| formula | space group | system | method | result |
|---|---|---|---|---|
| BaSrHfZrO6 | R-3m | 2 + 2 superlattice | HSE06@PBE | calculated electronic band gap 5.28 eV |
| epsilon-tantalum(III) nitride | P-62m | - | r2SCAN | electronic DOS in a window of about ±0.4 eV centered on the Fermi energy 0.096 states/eV per atom |
| tetragonal AgAlCuPt | P4/mmm | (1,1) superlattice | LDA | ΔH_f -0.40 eV per atom |
| orthorhombic OSeTlY | Pmm2 | - | PBE | ΔH_f -1.67 eV per atom |
| TiWAlC | P63mc | - | PBE | calculated electronic band gap 0.00 eV |
| trigonal AsCd2EuSb | P-3m1 | (2,2) superlattice | PBE | electronic DOS in a window of about ±0.4 eV centered on the Fermi energy 0.578 states/eV per atom; spin polarization ratio near the Fermi energy 77.25 %; largest local magnetic moment (spin contribution) 6.604 μ_B |
| monoclinic Ge4NiPdPt2 | Pm | (1,1) superlattice | PBE | volume per atom 16.1 Å3/atom |
| hexagonal MoNbSe4 | P-6m2 | - | PBE+D2 | electronic DOS in a window of about ±0.4 eV centered on the Fermi energy 0.390 states/eV per atom |
| tetragonal As2Hg | I4122 | - | r2SCAN | electronic DOS in a window of about ±0.4 eV centered on the Fermi energy 0.151 states/eV per atom |
| monoclinic MoS4Ta | Cm | - | r2SCAN | electronic DOS in a window of about ±0.4 eV centered on the Fermi energy 0.433 states/eV per atom |
| CaMgCd2Cl8 | P21/m | 2 + 2 superlattice | SevenNet-0+D3(BJ) (machine-learned potential) | volume per atom 24.9 Å3/atom |
| niobium(IV) sulfide | - | free-standing 2D crystal, bilayer, one layer rotated by 180°, S directly above Nb | rev-vdW-DF2 | a-axis lattice constant 3.324 Å; average distance from each atom to its closest neighbor 2.477 Å; vertical distance between the top and bottom atoms 9.243 Å; distance between the centres of the two layers 6.106 Å |